Calculated properties

Mo substituting for Al at the coincidence interface of NiAl(110) with bcc Ta(110), one solute atom per 0.70 nm², matched at 2:3 surface cells, rotated by 0°, Ta strained by 0.1% and 0.1%
functional: r2SCAN meta-GGA
remark: this method missed its lab check; an idealized interface, with no sites tried inside the Ta; the conductor would break within itself first
ΔW_sep per solute atom (Rice-Wang), solute on the NiAl fracture surface, negative for embrittlement: 0.29 eV
ΔW_sep (solute on the NiAl fracture surface): 0.07 J m-2

α-Ga2O3 (R-3c) with Sb on 6.25% of the Ga sites (2.6×10²¹ cm⁻³), periodic array of neutral dopants, at the undoped r2SCAN lattice, no spin-orbit coupling
functional: TASK on r2SCAN geometries
remark: not checked against measurements
calculated average energy of the Sb s in-gap band measured from the valence-band maximum: 2.95 eV
calculated bottom of the Sb s in-gap level, above E_VBM: 2.67 eV
calculated maximum energy of the Sb s-like band in the gap above the valence band edge: 3.01 eV
occupation fraction of the Sb s-derived gap state: 100 %
Sb character of the Sb s-like in-gap state: 35 %

Ru2Al3 (I4/mmm), free-standing 0.63 nm diameter [100] nanowire, 7 atoms per repeat, as Al4Ru3, 300 K, current along the wire
functional: PBEsol on rescaled r2SCAN geometries
remark: not checked against measurements; its moments gain little, and may vanish with more k-points
ballistic conductance: 4.10 G₀
Sharvin conductance per unit cross section GSh/A: 1.04 ×10¹⁵ S/m²
ratio of ballistic conductance per cross-sectional area to that of the bulk: 2.11
relative conductivity σ/σ_bulk (constant-τ approximation, same τ for both): 1.03
ratio of majority-spin to total ballistic conductance: 45 %

the aqueous half-reaction [TiF2(H2O)4]²⁺ + e⁻ ⇌ [TiF2(H2O)4]⁺
functional: r2SCAN-D4/SMD//B3LYP-D4 with no outer waters and a literature proton hydration energy
remark: the same calculation in ωB97M-V/SMD missed its lab check; the method's mean absolute error on like measurements is 0.26 V
E⁰ vs. standard hydrogen electrode: 0.46 V

Ta2AlC (P63/mmc), N trapped at a vacancy of Al, N next to 3 Al and 2 Ta
functional: r2SCAN meta-GGA
shortest N-Al interatomic distance: 1.93 angstrom
shortest N-Ta interatomic distance: 2.11 angstrom
offset of the nitrogen atom from the closest occupied aluminum site (perfect-crystal position): 1.78 angstrom
N displacement from the center of the nearest Al vacancy: 3.6 angstrom

Sb_2O≡Ga• centre near the interface of Al2O3 on Ga-terminated GaSb(001), 0.2 Å into the GaSb from interface 1, the upper cation-terminated (001) face of GaSb against Al2O3, total charge 0, reaction: Ga• + HF → Ga-F + H
functional: r2SCAN meta-GGA
remark: one path at one site in one model; the released atom ends up bonded, not free; an end point may not be fully relaxed; the path dips below its end; the products have a lower arrangement; not checked against measurements
ΔEFS vs. DB⁰ + HF(g): -0.43 eV

SiH3N(CH3)2/PtSi(011) (b < a < c setting, Si-terminated) with 15.8 Si/nm² preadsorbed, surface cell area 1.58 nm²
functional: rev-vdW-DF2
remark: the surface itself rearranges; the search may have missed a lower arrangement of the layer
nearest surface Si distance from adsorbate N: 2.01 angstrom
carbon–nitrogen bond length in the adsorbate: 1.50 angstrom
nitrogen–silicon bond length in the adsorbate: 1.84 angstrom
maximum Si-H bond length within the adsorbate: 1.49 angstrom

β-Si3N4(0001) with 6.0 NH2 and 6.0 NH per nm², reaction N-SiH2(NEt2)* + NH2 → N-SiH2(NH2)* + NEt2 (ligand's substitution by a radical; following N-H* + SiH2(NEt2)2 → N-SiH2(NEt2)* + HNEt2; the grafted Si is bonded to one NH of the surface), 1.50 nm² cell
functional: transition-state theory on HSE06-D3(BJ)//r2SCAN+rVV10
remark: not checked against measurements
log10(k/s⁻¹) from the start of the reaction path at 300 °C: 8.7
log10(k/s⁻¹) from the start of the reaction path at 400 °C: 9.0

reactant complex (RC) of the protolysis SiCl3OH(g) + H2O(g) → SiCl2(OH)2(g) + HCl(g), singlet state
functional: ωB97X-D3(BJ)
H-Cl internuclear distance for the bond formed in going from reactants to products: 3.21 angstrom
Mayer bond index of the H-Cl bond that the reaction creates: 0.00

a-HfOF2, ligand transfer F* + Al(CH3)3 → CH3* + AlF(CH3)2, which hands CH3 to a top Hf atom (originally bonded to 6 F), 1.39 nm² surface cell
functional: r2SCAN+rVV10
remark: one site of one small amorphous model
C-Hf separation at the saddle point (bond formed in the reaction): 2.28 angstrom
Al-F separation at the saddle point (bond formed in the reaction): 1.78 angstrom
aluminum-carbon distance in the transition-state geometry, for the bond that breaks: 2.35 angstrom
fluorine-hafnium distance in the transition-state geometry, for the bond that breaks: 2.10 angstrom
lower bound on ν‡, the imaginary frequency at the saddle point: 31 cm-1

bilayer of WSiGeN4 (N-Ge-N-W-N-Si-N from the bottom) on WSiGeN4 (N-Si-N-W-N-Ge-N from the bottom) in AbBcBbA CbBaBbC stacking, site letters run upward through the stack, cations lowercase and anions uppercase
functional: optB86b-vdW
remark: not checked against measurements
VBM energy with the top-side vacuum level set to zero: -5.068 eV
conduction band minimum relative to the top vacuum level: -3.496 eV

bare Ir(111) surface, ordered monolayer of the carboxylic acid C8H8O2 (R-COOH → RCOO* + ½ H2, R = benzyl), molecular coverage 3.93 nm⁻², 2 per periodic cell
functional: optB88-vdW on rev-vdW-DF2 geometries
remark: not checked against measurements; noisy by about 0.05 eV
substrate work function before coating: 5.77 eV

Pca2₁ ZrO2 with 6.25% Sn on the cation sites, (111) film, -2% epitaxial strain, one Zr30Sn2O64 SQS supercell
functional: DFT (PBEsol)
remark: not checked against measurements
average clamped static dielectric constant: 24.6
through-thickness static dielectric constant at fixed strain: 25.8
average ion-clamped dielectric constant ε∞: 5.51
εa at fixed strain (static, long axis): 21.2
ε22(0), electronic plus ionic, at fixed strain: 26.0
ε33^S (static, polar axis c): 26.6

surface reaction CH3N_ads → CH3_ads + N_ads on RuAl(110), Al/Ru termination
functional: optB88-vdW//rev-vdW-DF2
remark: not checked against measurements
ΔEr (each adsorbed species calculated separately): 0.15 eV

amorphous In-Ga oxide (In:Ga = 1:2), O atom (bonded to 1 In and 2 Ga at 1.85 to 2.08 Å), defect-free, quenched sample 5
functional: r2SCAN meta-GGA
remark: such values missed their lab check; a learned potential made the glass
¹⁷O quadrupole coupling constant (C_Q): 4.94 MHz
asymmetry ηQ of the quadrupole coupling tensor: 0.40

bare Co(0001), O atom (bonded to C) of intact adsorbed CO, coverage 1.19 per nm²
functional: r2SCAN on r2SCAN+rVV10 geometries
initial-state Bader charge of O (no core hole): -1.07 e
final-state Bader charge of O, including the core-hole charge: -0.72 e
ground-state spin moment on the oxygen atom: -0.11 μ_B
local spin magnetic moment on O in the core-hole state: -0.04 μ_B
core-hole-induced increase in the adsorbate's Bader electron count (overestimates CT): 0.91